{"compound": "tetragonal AsCa2Cs2P", "space_group": "No. 99", "method": "SevenNet-l3i5 (machine-learned potential)", "shear modulus (VRH average) [GPa]": 7.89, "isotropic Young's modulus in the Voigt–Reuss–Hill (VRH) scheme [GPa]": 20.15, "elastic stiffness c11 [GPa]": 35.22, "elastic stiffness c12 [GPa]": 10.45, "elastic stiffness c13 [GPa]": 10.37, "elastic stiffness c33 [GPa]": 14.94}
{"compound": "Ru3Ta", "system": "(0001) film, approximately 9 Å thick, with Rh on the outermost Ru sites", "method": "N12-SX", "density of electronic states g(E) within roughly 0.2 eV on either side of the Fermi level [states/eV per atom]": 0.499}
{"compound": "YNiCu", "space_group": "Pmma", "method": "DFT (PBEsol)", "bulk elastic modulus [GPa]": 98}
{"compound": "trigonal BaFeO6Te", "space_group": "No. 149", "method": "HLE16", "maximum local spin moment [Bohr magnetons]": 3.633}
{"compound": "ScGaN2", "space_group": "C2/m", "method": "HSE12s", "theoretical smallest direct gap [eV]": 2.702}
{"compound": "monoclinic HfN4TiZr2(010) surface", "space_group": "No. 12", "system": "6.3-Å-thick slab", "method": "HSE06 hybrid DFT", "density of electronic states g(E) within roughly 0.2 eV on either side of the Fermi level [states/eV per atom]": 0.354}
{"compound": "orthorhombic Pd5Te", "space_group": "No. 65", "method": "HSE06 hybrid DFT", "density of electronic states g(E) within roughly 0.4 eV on either side of the Fermi level [states/eV per atom]": 0.486}
{"compound": "Cs2S", "space_group": "Pnma", "system": "(010) surface, 13.2 Å film", "method": "PET-OMat-S (machine-learned potential)", "surface energy σ [J/m^2]": 0.16}
{"compound": "tetragonal CoCu2Pd9", "space_group": "No. 123", "system": "neutral Pd-on-Cu antisite defect (Pd_Cu), cell size N_atoms = 48", "method": "r2SCAN meta-GGA", "remark": "not the ground state; doubtful", "net spin magnetic moment per cell [Bohr magnetons]": 16.84}
{"compound": "Al3PAs2", "space_group": "C2", "system": "neutral Al vacancy (site 3 of 3), 48-atom cell", "method": "HSE06 hybrid DFT", "theoretical largest energy gap near the Fermi level [eV]": 1.390, "theoretical E_gap (HOMO-LUMO) [eV]": 0.000}
{"compound": "AgCu2Al", "space_group": "P4mm", "system": "(110) surface, 4.3 Å film", "method": "r2SCAN meta-GGA", "density of electronic states g(E) within roughly 0.2 eV on either side of the Fermi level [states/eV per atom]": 0.521}
{"compound": "BaPtAl2", "space_group": "R3m", "method": "optB88-vdW", "remark": "doubtful: it includes the strain energy of another functional's geometry", "enthalpy of formation [eV atom⁻¹]": -0.78}
{"compound": "tetragonal MgPt2Zr2", "space_group": "No. 127", "system": "neutral Pt-on-Zr antisite defect (Pt_Zr), 30-atom supercell, elemental reference states", "method": "HSE06 hybrid DFT", "remark": "doubtful: it includes the strain energy of another functional's geometry", "E_f [eV]": 1.15}
{"compound": "ScZr2Zn3", "space_group": "P4/mmm", "system": "(101) surface, 12.4 Å film", "method": "HSE06 hybrid DFT", "E_vac − E_F [eV]": 3.56}
{"compound": "tetragonal Fr2NbRbTe4(100) surface", "space_group": "No. 121", "system": "18.4-Å-thick slab", "method": "BEEF-vdW", "remark": "doubtful: it includes the strain energy of another functional's geometry", "surface energy σ [J/m^2]": 0.13}
{"compound": "orthorhombic MgNZr3", "space_group": "No. 47", "system": "S atom occupying a N lattice site (S_N), site fraction 1/6", "method": "r2SCAN meta-GGA", "remark": "doubtful", "energy of substitution [eV]": 1.44}